Calculated properties

## InGaZnO4 (space group P2/m), F(i)–Mg(Zn), Ga and Zn ordered in rows, charge 0, spin 1/2, about C1 symmetry, nucleus: O with 1 Ga at 1.81 Å, 1 Zn at 2.08 Å and 1 Mg at 2.18 Å, with the most spin
HSE06 results
remark: a lower, rearranged state exists
principal ¹⁷O hyperfine value (smallest in size): 56.2 MHz
principal ¹⁷O hyperfine value (middle in size): 56.6 MHz
principal ¹⁷O hyperfine value (largest in size): -247 MHz
core-polarization part of the isotropic ¹⁷O hyperfine coupling: 87.2 MHz